Computed values

SnSbAs2 [Cm]
functional: r2SCAN+rVV10
average Bader volume per Sn atom: 22.9 Å³
average Bader volume per Sb atom: 25.0 Å³
average Bader volume per As atom: 25.3 Å³

Ca₃Hf₂TaN₆ (calcium hafnium tantalum nitride) [#12]
functional: r²SCAN
average Bader volume per Ca atom: 11.4 Å³
average Bader volume per Hf atom: 10.7 Å³
average Bader volume per Ta atom: 10.7 Å³
average Bader volume per N atom: 14.2 Å³